Simulation summary

Formula; Symmetry; Functional; Result; measured
scheelite-type MoO4Sr; I41/a; r2SCAN with independent particles and HSE06's gap, where absorption reaches 1 per μm; absorption onset (α = 1 μm⁻¹) 5.49 eV; -
Sc4CoTe; Pnma; r2SCAN+rVV10; "modulus of rigidity 39 GPa; tensile modulus 99 GPa"; -
AlSb; F-43m; r2SCAN+rVV10; incompressibility 57 GPa; bulk modulus 58 GPa (zincblende)
O8SnTi3; P2; harmonic phonons in HSE06 (as a correction to r2SCAN's); "HSE06-calculated single-axis √⟨u²⟩ of Ti at T = 298 K 0.064 Å; centroid of the Ti partial vibrational density of states (VDOS) in HSE06 307 cm-1"; -